ZrTi2O6 (C222) by GGA-PBEsol => E_form -3.09 eV/atom
CdZn3S2Se2 (P3m1), on the lattice of MgZn3S2Se2 by GGA-PBE (remark: without LO-TO splitting) => maximum zone-center phonon frequency (no LO-TO splitting) 316 cm⁻¹